Computed values

Within PET-OMat-S (machine-learned potential), B_C in Ti2RhC (R-3m, #166) (sublattice concentration 1/7) is found to have a substitution energy E_sub of 1.20 eV.
Na_Ag in silver nitrate (P21212, #18) (sublattice concentration 1/8) was studied in DFT-PBEsol, where its substitution energy E_sub equals -3.56 eV.
Hf_W in WRuB4 (P-6m2, #187) (sublattice concentration 1/4) was studied in mBEEF (remark: doubtful: it includes the strain energy of another functional's geometry), where its substitution energy E_sub equals 0.92 eV.
Ge substituting for P (site 3 of 6) in In5Al2NP6 (P1) (1 in 12) was studied in r2SCAN+D3(BJ)+SOC, where its substitution energy E_sub equals 2.23 eV.
Within r2SCAN+rVV10, In substituting for Sn in SnSSe (P63mc) (1 in 8) is found to have a substitution energy E_sub of 0.39 eV.
Cr_Ti (15-fold site) in pentatitanium trisilicide (P63/mcm, #193) (sublattice concentration 1/20) was studied in hybrid DFT (HSE06) (remark: doubtful: it includes the strain energy of another functional's geometry), where its substitution energy E_sub equals 1.44 eV.
Au_W in WAlO4 (Cmmm, #65) (sublattice concentration 1/4) was studied in PET-OMAD-S (machine-learned potential), where its substitution energy E_sub equals 6.24 eV.
Within HSE06+D3(BJ), C substituting for Si in 1T-SiTe2 (P-3m1) (1 in 9) (remark: doubtful: it includes the strain energy of another functional's geometry) is found to have a substitution energy E_sub of 3.85 eV.
Within DFT-PBEsol, In_Sn (site 3 of 4) in La3Ru2Sn7 (P2/m, #10) (sublattice concentration 1/14) is found to have a substitution energy E_sub of 0.45 eV.
W_Ti in Ti6Al2O (Fm-3m, #225) (sublattice concentration 1/24) was studied in TM (remark: doubtful: it includes the strain energy of another functional's geometry), where its substitution energy E_sub equals 1.06 eV.
Within OFR2, Os substituting for Fe (next to 1 Fe, 7 Ru and 6 V) in V2Ru3Fe3 (R3m) (1 in 12) (remark: doubtful: it includes the strain energy of another functional's geometry) is found to have a substitution energy E_sub of 1.46 eV.
Ir_Co in Ti4CoAl3 (Cm, #8) (sublattice concentration 1/5) was studied in DFT (r2SCAN), where its substitution energy E_sub equals -1.53 eV.
Within DFT (r2SCAN), Cl_F (next to 1 Ga) in weberite-type MgAg2GaF7 (sublattice concentration 1/28) is found to have a substitution energy E_sub of 1.69 eV.
N_S (site 1 of 6) in TaMoS3Te (Pm, #6) (sublattice concentration 1/12) was studied in rVV10, where its substitution energy E_sub equals 1.86 eV.
Within AM05, I_S (site 3 of 3) in Rb2Ag4S3 (C2/m, #12) (sublattice concentration 1/12) (remark: doubtful: it includes the strain energy of another functional's geometry) is found to have a substitution energy E_sub of 0.52 eV.
Within hybrid DFT (HSE06), Sb substituting for As in YPdAs (P4/nmm) (1 in 8) is found to have a substitution energy E_sub of 0.51 eV.
Sc_Ti in TiTaAl4 (Cmcm, #63) (sublattice concentration 1/6) was studied in PET-MAD-S 1.6 (machine-learned potential), where its substitution energy E_sub equals 0.08 eV.
Within WC, Sb_Al in B2 rhodium aluminide (sublattice concentration 1/16) (remark: doubtful: it includes the strain energy of another functional's geometry) is found to have a substitution energy E_sub of 3.27 eV.
Sb_S in ordered Mg0.25Zn0.75S (I-42m, #121) (sublattice concentration 1/16) was studied in MACE-MPA-0 (machine-learned potential), where its substitution energy E_sub equals 3.10 eV.
As_P (site 6 of 6) in InGa2P3 (Pm, #6) (sublattice concentration 1/12) was studied in hybrid DFT (HSE06) (remark: doubtful: it includes the strain energy of another functional's geometry), where its substitution energy E_sub equals 0.13 eV.
W_Ge in GeAs2Te4 (R-3m, #166) (sublattice concentration 1/4) was studied in MACE-MPA-0 (machine-learned potential) (remark: doubtful: it includes the strain energy of another functional's geometry), where its substitution energy E_sub equals 1.83 eV.
Within BEEF-vdW, Pd_Ni in Ni6CuIn5 (P-6m2, #187) (sublattice concentration 1/18) (remark: doubtful: it includes the strain energy of another functional's geometry) is found to have a substitution energy E_sub of -0.39 eV.
S substituting for Se in AgSe2NbO7 (Cmcm) (1 in 8) was studied in r2SCAN+rVV10 (remark: doubtful: it includes the strain energy of another functional's geometry), where its substitution energy E_sub equals -0.97 eV.
Zr substituting for Ag in chalcopyrite AgInS2 (I-42d) (1 in 10) was studied in DFT (r2SCAN), where its substitution energy E_sub equals -0.03 eV.